Q: What does r2SCAN+rVV10 give for LuSI in Pmmn, No. 59?
A: The area-normalized exfoliation energy is 12.3 meV/Å², the energy cost per atom of exfoliating a layer is 44 meV/atom, the depth of the monolayer valence band maximum below the vacuum level is 6.71 eV and the monolayer EA is 3.69 eV.

Q: What does r2SCAN+rVV10 give for NiS6F2 in C2/m, No. 12?
A: The area-normalized exfoliation energy is 22.9 meV/Å², the energy cost per atom of exfoliating a layer is 74 meV/atom, the depth of the monolayer valence band maximum below the vacuum level is 5.95 eV and the monolayer EA is 4.14 eV.

Task: estimate the r2SCAN+rVV10 result for PtTiF6 in C2/m, No. 12.
Answer: area-normalized exfoliation energy 17.0 meV/Å², energy cost per atom of exfoliating a layer 55 meV/atom, depth of the monolayer valence band maximum below the vacuum level 7.96 eV and monolayer EA 5.97 eV

Task: estimate the r2SCAN+rVV10 result for Cu2TcCl6 in R-3, No. 148.
Answer: area-normalized exfoliation energy 18.4 meV/Å², energy cost per atom of exfoliating a layer 68 meV/atom, depth of the monolayer valence band maximum below the vacuum level 6.16 eV and monolayer EA 5.31 eV

Task: estimate the r2SCAN+rVV10 result for AgMo6Te6 in C2/m, No. 12.
Answer: area-normalized exfoliation energy 22.3 meV/Å², energy cost per atom of exfoliating a layer 72 meV/atom, monolayer density of states at the Fermi level 0.32 per eV per atom, work function of the layer 4.97 eV and monolayer thickness excluding van der Waals radii 6.40 Å

Q: What does r2SCAN+rVV10 give for Au2Se in P4/nmm, No. 129?
A: The area-normalized exfoliation energy is 25.3 meV/Å², the energy cost per atom of exfoliating a layer is 137 meV/atom, the depth of the monolayer valence band maximum below the vacuum level is 4.95 eV and the monolayer EA is 4.05 eV.

Q: What does r2SCAN+U+rVV10 give for Ag3NiCl8 in C2/m, No. 12?
A: The area-normalized exfoliation energy is 14.1 meV/Å², the energy cost per atom of exfoliating a layer is 57 meV/atom, the monolayer density of states at the Fermi level is 0.36 per eV per atom, the work function of the layer is 7.01 eV and the net magnetisation M of the isolated layer is 4.78 μB per formula unit.

Q: What does r2SCAN+rVV10 give for TaBTe in R-3m, No. 166?
A: The area-normalized exfoliation energy is 28.5 meV/Å², the energy cost per atom of exfoliating a layer is 45 meV/atom, the monolayer density of states at the Fermi level is 0.16 per eV per atom, the work function of the layer is 4.14 eV and the monolayer thickness excluding van der Waals radii is 7.05 Å.

Task: estimate the r2SCAN+rVV10 result for HfTaSe4 in P2/m.
Answer: area-normalized exfoliation energy 19.6 meV/Å², energy cost per atom of exfoliating a layer 74 meV/atom, interlayer binding energy for an energetically more favourable stacking 21.6 meV/Å², monolayer density of states at the Fermi level 0.33 per eV per atom and work function of the layer 4.95 eV

Q: What does r2SCAN+U+rVV10 give for Mn2VBr6 in C2/m, No. 12?
A: The area-normalized exfoliation energy is 12.9 meV/Å², the energy cost per atom of exfoliating a layer is 55 meV/atom, the depth of the monolayer valence band maximum below the vacuum level is 6.06 eV and the monolayer EA is 3.19 eV.

Q: What does r2SCAN+rVV10 give for BiCu3O2(SeO3)2Br in Pmmn?
A: The area-normalized exfoliation energy is 43.4 meV/Å², the energy cost per atom of exfoliating a layer is 88 meV/atom and the depth of the monolayer valence band maximum below the vacuum level is 5.22 eV.

Q: What does r2SCAN+rVV10 give for lead telluride in I4/mmm, No. 139?
A: The area-normalized exfoliation energy is 15.0 meV/Å², the energy cost per atom of exfoliating a layer is 80 meV/atom, the interlayer binding energy for an energetically more favourable stacking is 29.5 meV/Å² and the depth of the monolayer valence band maximum below the vacuum level is 4.67 eV.